{"formula": "NiAg2Zn5", "sg": "I4/mmm", "case": "(100) surface, 6.0 Å film", "xc": "DFT (r2SCAN)", "work function φ [eV]": 4.6}
{"formula": "ferrite (elemental iron)", "xc": "DFT (LDA)", "density of electronic states g(E) within roughly 0.4 eV on either side of the Fermi level [states/eV per atom]": 1.070, "spin polarization around the Fermi energy [%]": 30.01, "maximum local spin moment [μB]": 2.150, "experiment": "ordered moment 2.22 μB (bcc, for Fe, polarised neutron diffraction)"}
{"formula": "RbNaCdO2", "sg": "C2/c", "case": "(001) surface, 9.6 Å film", "xc": "hybrid DFT (HSE06)", "mean NN distance [angstrom]": 2.274, "geometric slab thickness excluding atomic radii [angstrom]": 8.603, "shortest interatomic distance [angstrom]": 2.009}
{"formula": "Y5Pd4In", "sg": "P4/mmm", "case": "(101) surface, 6.9 Å film", "xc": "DFT (r2SCAN)", "density of electronic states g(E) within roughly 0.2 eV on either side of the Fermi level [states/eV per atom]": 0.663}
{"formula": "MnPdPt4", "sg": "No. 12", "xc": "hybrid DFT (HSE06)", "remark": "not the ground state; doubtful", "formation enthalpy [eV per atom]": -0.4}
{"formula": "La3RuIn", "sg": "No. 161", "case": "silver replacing indium, site fraction 1/6", "xc": "MS1", "remark": "doubtful: it includes the strain energy of another functional's geometry", "energy of substitution [eV]": 0.8}
{"formula": "MgRu2Ge2", "sg": "No. 127", "xc": "optB88-vdW", "density of electronic states g(E) within roughly 0.4 eV on either side of the Fermi level [states/eV per atom]": 0.386}
{"formula": "HfGaS", "sg": "No. 129", "case": "neutral sulfur monovacancy, supercell of 48 atoms", "xc": "hybrid DFT (HSE06)", "density of electronic states g(E) within roughly 0.4 eV on either side of the Fermi level [states/eV per atom]": 0.268}
{"formula": "LaVNiP2(100) surface", "sg": "No. 119", "case": "film 3.8 angstroms in thickness", "xc": "DFT (PBEsol)", "surface energy per unit area [J/m^2]": 1.4}
{"formula": "Hf5Ge3", "sg": "P63/mcm", "case": "In substituting for Ge, 1 in 12", "xc": "DFT (LDA)", "remark": "doubtful: it includes the strain energy of another functional's geometry", "energy of substitution [eV]": 1.7}
{"formula": "potassium tetraiodoaurate(III)", "sg": "No. 14", "case": "(001) facet, film 13.5 angstroms in thickness", "xc": "hybrid DFT (HSE06)", "calculated smallest valence-to-conduction band gap at the same k-point [eV]": 1.349}
{"formula": "ZrIrAs", "sg": "No. 157", "xc": "r2SCAN+rVV10", "density of electronic states g(E) within roughly 0.4 eV on either side of the Fermi level [states/eV per atom]": 0.557}
{"formula": "AgInTiS3", "sg": "Cmcm", "case": "(010) surface, 7.6 Å film", "xc": "DFT (r2SCAN)", "work function φ [eV]": 4.4}
{"formula": "MnAl3(100) surface", "sg": "No. 136", "case": "film 9.3 angstroms in thickness", "xc": "r2SCAN+rVV10", "remark": "doubtful", "work function φ [eV]": 3.9}
{"formula": "AuAl", "sg": "Cmcm", "case": "Cd substituting for Al, 1 in 12", "xc": "hybrid DFT (HSE06)", "energy of substitution [eV]": 0.6}
{"formula": "rock-salt tantalum(IV) carbide", "sg": "No. 225", "case": "zirconium replacing tantalum, site fraction 1/27", "xc": "r2SCAN+SOC", "energy of substitution [eV]": -0.8}